Calculated properties

Formula & Space group & Theory & Result \\
\hline
DyNa₂ScSe₄ & R-3m & r2SCAN+rVV10 & theoretical density 4.96 g/cm³; energy relative to competing phases 10 meV per atom \\
Co₄O₅Zn & I-4 & r²SCAN & theoretical density 5.48 g/cm³; energy relative to competing phases 85 meV per atom; cohesive energy per atom 4.66 eV per atom \\